When LaIr2O6 [P-31m] is calculated with r2SCAN linear response (remark: above the gap, and may be far too high), the magnon bandwidth from linear-response theory is 630 meV.